ZnIn2S4 (Fd-3m): theory against experiment

Band gap. Experiment gives 2.4 eV (spinel, 80 K, photoluminescence and resonant Raman). Calculations give 1.65 eV with DFT-PBE, 2.52 eV with HSE06@PBE and 1.31 eV with DFT (LDA).